Computed values

r2SCAN predicts that BaTiSe3 (Pm-3m) has a cell volume per atom of 25.8 Å³/atom.